vdW-DF-cx run on SnZnRhRu in F-43m finished: DOS within ~0.4 eV of EF = 0.366 states/eV per atom
HSE06 run on PbSr3Te4(110) surface in P4/mmm, 6.6 Å thick film finished: theoretical band gap Eg = 2.38 eV
PBEsol run on Pd3Fe in P63/mmc, iron-site cobalt (Co_Fe), 1/6 substitution finished: DOS within ~0.4 eV of EF = 0.959 states/eV per atom, spin polarization near the Fermi level = -46.66 %, total magnetic moment per cell = 23.84 μB, largest atomic spin magnetic moment = 3.291 μB
r2SCAN+D3(BJ) run on CuSiO3 in Pmma, C substituting for O (2-fold site), 1 in 24 (remark: not the ground state) finished: cell length a = 8.356 angstrom, lattice constant b = 2.852 angstrom, c = 4.630 angstrom, ⟨dNN⟩ (dopant site, 2-fold coordination) = 1.838 angstrom, volume change per atom = -1.842 %
BEEF-vdW run on In5NiPd6(001) surface in Immm, 6.5 Å thick film (remark: doubtful: it includes the strain energy of another functional's geometry) finished: E_surf = 0.69 J m⁻²
r2SCAN+D3(BJ) run on ilmenite SnCdO3 in R-3, neutral tin-on-cadmium antisite defect (Sn_Cd), 40-atom cell, chemical potentials of the pure elements finished: defect formation enthalpy ΔHf = 1.04 eV
PET-OMat-S (machine-learned potential) run on Mn4CaGe6(001) surface in I-42m, 13.1 Å thick film finished: E_surf = 1.18 J m⁻²
PBEsol run on Ba6PdN in R-3, S substituting for N, 1 in 4 finished: DOS within ~0.4 eV of EF = 1.063 states/eV per atom